Calculations on Rb2Np3O14Te2 [P-1, No. 2] with r2SCAN+U yield a sizes of spin moments (with spin-orbit coupling, Np) of 0.75 μB.